Calculations on Ca on Al's site in GaAl3P4 [P-43m] (an ordered alloy) with HSE06 yield a shortest Ca–P bond length, q = 0 of 2.67 angstrom, an off-centre displacement of the Ca atom at charge 0 of 0.29 angstrom, a shortest Ca–P bond length, q = -1 of 2.67 angstrom and an off-centre displacement of the Ca atom at charge -1 of 0.03 angstrom.